Task: estimate the optPBE-vdW result for Ba2Bi2O2Te3 (010) (space group C2/m, monoclinic) (film 8.7 angstroms in thickness) (remark: doubtful: it includes the strain energy of another functional's geometry).
Answer: surface energy γ 0.54 J m-2

Task: estimate the GGA-PBEsol result for intermetallic Ti3MoAl2 (11-20) (space group P-3m1, trigonal) (film 8.9 angstroms in thickness).
Answer: surface energy γ 2.32 J m-2

Q: What does r²SCAN+SOC give for the (10-10) surface of HfPdAs (space group P-62m) (23.0 Å film) (remark: doubtful: it includes the strain energy of another functional's geometry)?
A: The surface energy γ is 1.56 J m-2.

Q: What does GGA-PBEsol give for a (010) slab of PbSnS2 (lead tin sulfide) (space group Pmmn, orthorhombic) (film 5.8 angstroms in thickness)?
A: The surface energy γ is 0.13 J m-2.